## B2 potassium iodide
r²SCAN+rVV10 shifted to the HSE06 gap results
direct-transition absorption onset at α = 10 × 10⁴ cm⁻¹: 5.57 eV
optical absorption coefficient for vertical transitions at a wavelength of 589 nm: 0.00 per μm
limiting efficiency of a 0.5-micrometre-thick solar cell based on the direct absorption spectrum: 0.0 %

## ZrOS (zirconium oxysulfide) (space group P213)
r²SCAN shifted to the HSE06 gap results
direct-transition absorption onset at α = 10 × 10⁴ cm⁻¹: 4.28 eV
optical absorption coefficient for vertical transitions at a wavelength of 589 nm: 0.00 per μm
limiting efficiency of a 0.5-micrometre-thick solar cell based on the direct absorption spectrum: 0.0 %

## Ba3CdTc2O9 (space group P-3m1)
r²SCAN shifted to the HSE06 gap results
direct-transition absorption onset at α = 10 × 10⁴ cm⁻¹: 1.69 eV
limiting efficiency of a 0.5-micrometre-thick solar cell based on the direct absorption spectrum: 29.9 %

## NaTl2AsF6 (space group Fm-3m)
r²SCAN shifted to the HSE06 gap results
direct-transition absorption onset at α = 10 × 10⁴ cm⁻¹: 5.24 eV
optical absorption coefficient for vertical transitions at a wavelength of 589 nm: 0.00 per μm
limiting efficiency of a 0.5-micrometre-thick solar cell based on the direct absorption spectrum: 0.0 %